Computed values

MgNi<sub>2</sub>Sb (Fm-3m) by r2SCAN → minimum over directions of the r2SCAN phonon-limited resistivity ρ at room temperature 19.32 uOhm cm, resistivity anisotropy ρ<sub>max</sub>/ρ<sub>min</sub> (r2SCAN) 1.00, Ziman resistivity ρ<sub>e</sub>-ph at T = 77 K (r²SCAN) 4.05 uOhm cm, temperature coefficient of resistivity (TCR) due to electron-phonon scattering at room temperature, calculated with r2SCAN 0.345 % per K, r2SCAN Drude scattering time τ at room temperature 7.7 fs, Drude plasma frequency calculated with r2SCAN 5.72 eV
D022 HfGa3 (I4/mmm) by r2SCAN → minimum over directions of the r2SCAN phonon-limited resistivity ρ at room temperature 11.18 uOhm cm, resistivity anisotropy ρ<sub>max</sub>/ρ<sub>min</sub> (r2SCAN) 1.12, Ziman resistivity ρ<sub>e</sub>-ph at T = 77 K (r²SCAN) 1.98 uOhm cm, temperature coefficient of resistivity (TCR) due to electron-phonon scattering at room temperature, calculated with r2SCAN 0.355 % per K, r2SCAN Drude scattering time τ at room temperature 13.7 fs, Drude plasma frequency calculated with r2SCAN 5.55 eV
Ir<sub>3</sub>Se<sub>8</sub> (R-3) by r2SCAN → minimum over directions of the r2SCAN phonon-limited resistivity ρ at room temperature 122.33 uOhm cm, resistivity anisotropy ρ<sub>max</sub>/ρ<sub>min</sub> (r2SCAN) 7.08, Ziman resistivity ρ<sub>e</sub>-ph at T = 77 K (r²SCAN) 33.49 uOhm cm, temperature coefficient of resistivity (TCR) due to electron-phonon scattering at room temperature, calculated with r2SCAN 0.349 % per K, r2SCAN Drude scattering time τ at room temperature 5.9 fs, Drude plasma frequency calculated with r2SCAN 2.19 eV
Sr<sub>3</sub>In<sub>11</sub> (Immm) by r2SCAN → minimum over directions of the r2SCAN phonon-limited resistivity ρ at room temperature 34.80 uOhm cm
Pr2Ir3Si5 (Ibam) by r2SCAN → minimum over directions of the r2SCAN phonon-limited resistivity ρ at room temperature 63.48 uOhm cm